DFT results

Task: estimate the TASK result for a regular Si-Si bond near the interface of SiO2 on Si(001) under 1.5% biaxial tension (1.5 Å inside Si, measured from interface 1, 1 O + 3 Si bonded) (remark: one site in one model; shallow levels aren't counted).
Answer: thermodynamically stable charge state across the entire band gap of Si 0.00 e